Calculated properties

Within r²SCAN+U, PbMnF4 (C2/c, #15) is found to have a mean Bader charge on lead atoms of 1.60 e, a mean Bader charge on manganese atoms of 1.66 e and a mean Bader charge on fluorine atoms of -0.81 e.

Zn3Ga (Pm-3m, #221) was studied in r2SCAN (remark: elastically unstable), where its stiffness matrix element C11 equals 152 GPa, its stiffness matrix element C12 equals 47.3 GPa and its stiffness matrix element C44 equals -7.2 GPa.

Ca3RuN3 (P6_3/m, #176) was studied in HSE06, where its largest magnitude of the magnetisation integrated over one Ru-centred atomic sphere equals 0.48 μB and its largest magnitude of the magnetisation integrated over one N-centred atomic sphere equals 0.14 μB.

The 119Sn Mössbauer spectrum of YRh2Sn (I4/mmm) was studied in r2SCAN, where its Sn Mössbauer shift δ (w.r.t. CaSnO3 or SnO2) equals 1.52 mm/s, its tin quadrupole splitting Δ equals 0.07 mm/s, its main component V_zz of the EFG tensor at Sn equals -0.79 ×10²¹ V/m² and its quadrupole asymmetry parameter for tin equals 0.00.